DFT results

MnAlO(PO4) (C2/m, monoclinic); r2SCAN; mean atomic volume 12.0 A^3/atom